Simulation summary

Compound, Symmetry, Method, V/N [Å3/atom]
ordered Cd0.5Hg0.5S, "P2_1/m, No. 11", r2SCAN+rVV10, 24.4